Computed values

Calculations on O in an interstitial position neighboring O in an interstitial position (O_i–O_i) in 4H-silicon carbide (4H polytype, charge +1, spin 1/2, about Cs symmetry, nucleus: Si with 1 O at 1.71 Å and 3 C at 1.84 to 1.86 Å, 2.53 Å from the atom with the most spin) with HSE06 (remark: this charge is never the stable one) yield a net spin on the atom (in its Voronoi cell) of 0.006 electrons, a net s spin on the atom (in its PAW sphere) of 0.003 electrons and a net d spin on the atom (in its PAW sphere) of 0.004 electrons.